amorphous InGaZnO4 (cooled at 3 K/ps), Ga atom (with a share of the trapped electrons; neighbours O at 1.88, 1.89 and 1.92 Å; nearest metal Ga at 2.60 Å; 1.68 Å from the defect) at an O vacancy holding one H (charge -1; as H on metal; the missing O was bonded to 1 In, 1 Ga and 2 Zn; nearest metals Ga at 1.2 Å, Ga at 1.7 Å, Ga at 2.8 Å, Zn at 3.0 Å and In at 3.3 Å) by LAK on r²SCAN geometries (remark: such values missed their lab check; a learned potential made the glass; it may ionize in a larger cell; metals trap two of the electrons, and in HSE06 such forms are almost never as stable as charge +1) → ⁷¹Ga quadrupolar coupling constant C_Q -21.1 MHz, EFG asymmetry parameter η 0.48